First-principles data

At the r2SCAN+rVV10 level, PbSc2Se4 (space group Pnma) shows a formation energy from the elements of -1.6 eV atom⁻¹.

According to r2SCAN, TaW2Pd (space group P4/mmm) has a formation energy from the elements of -0.2 eV atom⁻¹.

At the r2SCAN+rVV10 level, Al1 In3 N4 (space group I-42m) shows a formation energy from the elements of -0.5 eV atom⁻¹.

At the r2SCAN level, L21 LuCo2Sn shows a formation energy from the elements of -0.3 eV atom⁻¹.

At the HSE06+D3 level, Br1 Cd3 Cl4 H1 O1 (space group R-3m) shows a formation energy from the elements of -1.2 eV atom⁻¹.

According to r2SCAN+U, Cu1 F6 Li3 (space group R-3) has a formation energy from the elements of -2.6 eV atom⁻¹.

According to r2SCAN, Al4 B4 O14 Pb1 Sr1 (space group R-3) has a formation energy from the elements of -2.9 eV atom⁻¹.

At the r2SCAN+rVV10 level, O4 Sr3 Tl2 (space group P-3m1) shows a formation energy from the elements of -2.3 eV atom⁻¹.

At the r2SCAN level, Co1 Ir2 (space group R-3m) shows a formation energy from the elements of 0.0 eV atom⁻¹.

At the r2SCAN+rVV10 level, Cd1 Ga1 S1 Sb1 (space group R3m) shows a formation energy from the elements of -0.5 eV atom⁻¹.

At the r2SCAN level, Ag1 As6 Pd2 (space group Pca21) shows a formation energy from the elements of -0.1 eV atom⁻¹.

At the r2SCAN level, Ga1 In1 Se1 Te1 (space group Pnma) shows a formation energy from the elements of -0.6 eV atom⁻¹.

At the r2SCAN level, In1 Nd2 Ni2 (space group I41/amd) shows a formation energy from the elements of -0.5 eV atom⁻¹.

At the r2SCAN level, ScIrZn (space group Cmcm) shows a formation energy from the elements of -0.8 eV atom⁻¹.

At the r2SCAN+rVV10 level, I9 In4 K3 Na2 (space group Immm) shows a formation energy from the elements of -1.1 eV atom⁻¹.

At the r2SCAN level, Li4 Mg4 Yb1 (space group I4/mmm) shows a formation energy from the elements of 0.0 eV atom⁻¹.